According to rev-vdW-DF2, cyclo-C(C)CHCHC(CC)CHCH adsorbed on Ru(0001) has a shortest bond from adsorbate C to surface Ru of 2.01 Å and a longest C-C bond length within the adsorbate of 1.48 Å.